compound	case	method	remark	mean effective co-ordination number of calcium	mean Ca–ligand bond length [Å]	average Bader charge on the calcium atoms [e]	minimum distance between Ca and the oxygen vacancy [Å]	mean per-bond change in bond vector at large distances from the dopants [Å]
Pca2_1 HfO2 (100) slab in vacuum (6 cation layers)	polar axis along c, 1×2 supercell, clean surfaces, 1 Ca substituting for Hf in the outermost cation layer, 1 O vacancy, both per 51 Å² supercell	r²SCAN+rVV10	not checked against measurements; the doped film is only metastable	3.3	2.242	1.60	2.41	0.02